* h-boron nitride, O–vacancy complex (ON–VB), at the measured lattice, charge 0, spin 1, about C2v symmetry, nucleus: B with 3 N at 1.40 to 1.46 Å, 1.4 Å from the atom with the most spin, mean of 2 alike: r2SCAN on HSE06 geometries (remark: in a test radical the isotropic part was over 25% off the all-electron value) isotropic ¹¹B hyperfine coupling a -9.75 MHz, axial ¹¹B hyperfine coupling b (A∥ = a + 2b) 3.49 MHz